DFT results

W2SeTe3 [Pm], +2.25% biaxial strain in the (001) plane, other dimensions held; HSE06+D3(BJ); calculated band gap 0.0 eV
RhAuCu4 [No. 47]; PET-OMat-S (machine-learned potential); volume 13 Å³ per atom
Ti2ReIr2CoAl2 [No. 115]; AM05; volume 14 Å³ per atom
AgPO3 (silver metaphosphate) [No. 148]; TASK; electron effective mass 0.46 electron masses
Lu2S3 [Pnma], +1% uniaxial strain along [001]; r2SCAN meta-GGA; lattice constant a 10.37 Å; lattice constant b 3.765 Å; lattice constant c 10.49 Å; density 7.235 g/cm³; mean distance to the nearest neighbour 2.715 Å; shortest distance from S to its first shell of neighbours 2.689 Å; vs expt.: unstrained Lu2S3 (rhombohedral, R-3c): density = 6.26 g/cm³ (298 K)
Pt5AgSi [No. 123]; HSE06 hybrid DFT; density of states within about 0.2 eV of the Fermi level 0.606 states/eV per atom; shear modulus (Hill average) 66.24 GPa; Young's modulus (Hill average) 180.2 GPa; elastic constant C11 282.9 GPa; elastic constant C12 209.9 GPa; elastic constant C13 167.3 GPa
PtI2Br [No. 15], -1% biaxial strain in the (001) plane; r2SCAN meta-GGA; volume 33 Å³ per atom
Mo2Re2S3Te5 [No. 156], at 0.5 GPa; rVV10; magnetic moment 0.0 μB per atom
SrTlAlSe4 [No. 125]; optB88-vdW; calculated smallest direct gap 0.750 eV
Pd3Si4 [No. 12]; r2SCAN meta-GGA; density 6.495 g/cm³; mean distance to the nearest neighbour 2.439 Å; lattice constant a 11.96 Å; lattice constant b 3.678 Å; lattice constant c 5.042 Å; β of the conventional cell 95.57 °
YSe2 (yttrium diselenide) [No. 129]; HSEsol; calculated band gap 0.0 eV
HfWTi2Si4 [No. 25]; DFT (PBEsol); elastic Debye temperature 412.8 K
MgCd3O4 [Pmmm]; AM05; volume 12 Å³ per atom
TaMoN [No. 129]; BEEF-vdW; calculated band gap 0.0 eV
SnC (tin carbide) [No. 186], -1.6% uniaxial strain along [11-20]; SevenNet-0 (machine-learned potential); volume 16 Å³ per atom
Be6CdHgS8 [No. 216]; SCAN; formation energy -1.0 eV per atom